Computed values

HSE06+SOC run on RhScTe (space group F-43m, cubic), p-type transport finished: maximum power factor per unit relaxation time (PF/τ) at 300 K = 4.9 ×10¹⁰ W/(m K² s), maximum power factor per unit relaxation time (PF/τ) at 600 K = 18 ×10¹⁰ W/(m K² s), maximum power factor per unit relaxation time (PF/τ) at 900 K = 37 ×10¹⁰ W/(m K² s)
r2SCAN+SOC run on SnHgAg2Te2S2 (space group Fmm2, orthorhombic), p-type transport (remark: The undoped crystal's own electrons and holes change the coefficient by 10 μV/K or more up to 10¹⁹ per cm³ at 300 K, up to 10²⁰ at 600 K and up to 10²⁰ at 900 K, and the second set's often at heavier doping and lower temperature too. Those values, of which some even have their sign reversed, hang on the overlap, and on giving electrons and holes the same relaxation time. r2SCAN can close a real gap. HSE06 gives these bands a gap of 0.29 eV) finished: thermopower S with 1e+18 carriers/cm³ at 900 K = -20 uV/K, thermopower S with 1e+19 carriers/cm³ at 900 K = -2 uV/K, thermopower S with 1e+20 carriers/cm³ at 900 K = 138 uV/K, thermopower S with 1e+21 carriers/cm³ at 900 K = 118 uV/K
r2SCAN+U run on CrAlZnO4 (space group Imma, orthorhombic), at 300 K finished: 100 × F_cubic/F_harmonic at classical thermal displacements = 14, percent 4-phonon contribution to τ⁻¹ of heat-carrying phonons = 3, percentage contribution of tunneling to thermal conductivity = 1
r2SCAN run on TaSr2N3 (space group C2/c, monoclinic), at 300 K finished: cutoff frequency for 50% of the phonon heat transport in 100 nm grains = 58 cm⁻¹, cutoff frequency for 90% of the phonon heat transport in 100 nm grains = 218 cm⁻¹